| crystal | space group | system | functional | remark | result |
|---|---|---|---|---|---|
| In₂P₂Se₃S₅ | Cm, monoclinic | - | HSE06+D3 | - | computed least direct gap 2.34 eV; computed band gap with spin-orbit coupling 2.10 eV; density 4.16 g/cm³; energy above competing phases 28 meV/atom |
| Co₂Th₃N₅ | Immm, orthorhombic | - | r2SCAN+rVV10 | - | largest atomic moment 0.84 μB; magnetisation 0.00 T; size of the spin polarisation at Fermi level 0.00 %; lead of parallel spins over the best other order -10 meV per magnetic atom |
| KV₂Mo₂O₈(AsO₄) | P1̄, triclinic | carriers: holes | HSE06 with spin-orbit coupling where it matters, at 300 K | without spin-orbit coupling | density-of-states mass of the holes in HSE06 12.85 mₑ |
| W2GeSi3 | P4/nmm | (001) surface | r²SCAN | - | surface energy 1.5 J/m² |
| wurtzite-stannite Cu₂HgSiS₄ | - | - | r²SCAN | - | bulk modulus 79 GPa |
| Ba₂WP₃ | C2/m, monoclinic | - | HSE | - | computed band gap 0.5 eV |
| Li₆Hg₃Al₄SiS₁₄ | P3, trigonal | - | r²SCAN | - | volume 21 Å³ per atom |
| LiWO₃ | P2₁/c, monoclinic | - | r2SCAN+rVV10 | - | shear modulus 73 GPa; Young's modulus 182 GPa |
| tau1-Fe₃Al₃Si₂ | - | - | r²SCAN | - | volume 12 Å³ per atom |
| TeSO6 | C2/m | - | r²SCAN | - | computed band gap 1.5 eV |
| Ag2CdSnPo4 | I-42m | - | r2SCAN+rVV10 | - | net magnetic moment 0.0 μB per atom |
| Sr₂₀Ge₁₁ | Amm2, orthorhombic | - | r²SCAN | the magnetic order is undecided | largest atomic moment 0.03 μB; magnetisation 0.02 T; size of the spin polarisation at Fermi level 72 % |
| defect chalcopyrite CdIn₂Se₄ | I4̄, tetragonal | - | r2SCAN+rVV10 | - | volume 29 Å³ per atom |
| Na₃PtAg₂Sn₃(112̄0) surface | P6̄2m, hexagonal | - | r²SCAN | - | surface energy 0.6 J/m² |
| Cu₃Nb₇O₁₉(101̄3) surface | P6₃/m, hexagonal | - | r²SCAN | may be polar | surface energy 1.1 J/m² |
| Ba₃Lu₂O₅Cl₂(001) surface | I4/mmm, tetragonal | - | r²SCAN | - | ionization potential 5.4 eV |